Simulation summary

compound; symmetry; theory; energy of formation [eV per atom]
AlTi2N; #166; GGA-PBEsol; -1.23